DFT results

When K3MnCl5 (potassium manganese chloride) [I4/mcm] is calculated with r2SCAN+U+rVV10, the nearest neighbours (Mn–Cl) is 2.34 Å and the nearest neighbours (K–Cl) is 3.04 Å.
When K4Ni(N3)6·2H2O [P-1] is calculated with HSE, the computed least direct gap is 4.03 eV.
When Sc4NSe3 [Cmmm] is calculated with r²SCAN, the elastic constant (C11) is 181 GPa, the elastic constant (C12) is 64.1 GPa, the elastic constant (C13) is 73.2 GPa, the elastic constant (C22) is 189 GPa, the elastic constant (C23) is 40.3 GPa and the elastic constant (C33) is 196 GPa.
When Zr2Al3C4 [P63/mmc] is calculated with r²SCAN, the elastic constant (C11) is 425 GPa, the elastic constant (C12) is 115 GPa, the elastic constant (C13) is 91.9 GPa, the elastic constant (C33) is 368 GPa and the elastic constant (C44) is 176 GPa.
We ran r²SCAN on Nb2Co3Ni3 [Pmmm] and found that its permittivity at 633 nm (ε1) is 5.8 and its permittivity at 633 nm (ε2) is 51.
We ran r²SCAN on Ta5Ru6Sb (tantalum ruthenium antimonide) [Immm] and found that its electrons per atom (filled shells, Ta 5d) is 3.8, its band centre from the Fermi level (filled shells, Ta 5d) is -2.98 eV, its electrons per atom (filled shells, Ru 4d) is 7.4, its band centre from the Fermi level (filled shells, Ru 4d) is -2.94 eV, its electrons per atom (filled shells, Sb 5s) is 1.4 and its band centre from the Fermi level (filled shells, Sb 5s) is -11.26 eV.
We ran r²SCAN on intermetallic LaSc4Zn5 [P4/mmm] and found that its plasma frequency is 3.47 eV, its rms Fermi velocity is 3.38 ×10⁵ m/s, its resistivity times mean free path is 15.3 ×10⁻¹⁶ Ω m², its lowest plasma frequency is 2.03 eV, its highest plasma frequency is 4.00 eV and its resistivity times mean free path along best axis is 11.6 ×10⁻¹⁶ Ω m².
When SbBrO2F6 [P2/c] is calculated with r2SCAN+rVV10 shifted to the HSE06 gap, the onset of direct absorption at 1 per μm is 3.78 eV, the computed onset above band gap is 0.03 eV, the onset of direct absorption at 10 per μm is 4.23 eV, the direct absorption at 589 nm is 0.00 per μm and the efficiency of an ideal solar cell 0.5 μm thick by direct absorption is 0.3 %.
We ran r2SCAN+rVV10 on C12H23BrO3 [P-1] and found that its mean Bader charge (C) is 0.18 e, its mean Bader charge (H) is 0.07 e, its mean Bader charge (O) is -1.17 e and its mean Bader charge (Br) is -0.21 e.
When Sc2HfZr4 [R3m] is calculated with r²SCAN, the plasma frequency is 2.94 eV, the rms Fermi velocity is 2.87 ×10⁵ m/s, the resistivity times mean free path is 18.0 ×10⁻¹⁶ Ω m², the lowest plasma frequency is 2.15 eV, the highest plasma frequency is 3.26 eV and the resistivity times mean free path along best axis is 15.1 ×10⁻¹⁶ Ω m².
We ran r²SCAN on intermetallic Ti3FeIr2 [P4/mmm] and found that its elastic constant (C11) is 340 GPa, its elastic constant (C12) is 111 GPa, its elastic constant (C13) is 153 GPa, its elastic constant (C33) is 332 GPa, its elastic constant (C44) is 93.9 GPa and its elastic constant (C66) is 84.2 GPa.
We ran r²SCAN on MnPd6Zn3 [P21/m] and found that its energy of formation is -0.52 eV per atom.
We ran r²SCAN on Y2ScAgN [P4/mmm] and found that its electrons per atom (filled shells, N 2p) is 4.2 and its band centre from the Fermi level (filled shells, N 2p) is -4.08 eV.
When La6RhZn5 [Immm] is calculated with r²SCAN, the mean Bader basin volume (La) is 24.7 Å³, the mean Bader basin volume (Rh) is 29.5 Å³ and the mean Bader basin volume (Zn) is 26.4 Å³.
When intermetallic Nb5Zn [P4/mmm] is calculated with r²SCAN, the shear modulus is 39.7 GPa, the Young's modulus is 110 GPa, the Poisson ratio is 0.39, the density is 8.47 g/cm³, the hydrostatic bulk modulus is 168 GPa and the universal anisotropy index is 0.83.
We ran r²SCAN on intermetallic NiIrZnGa [F-43m] and found that its mean Bader charge (Ni) is -0.02 e, its mean Bader charge (Ir) is -1.13 e, its mean Bader charge (Zn) is 0.50 e and its mean Bader charge (Ga) is 0.65 e.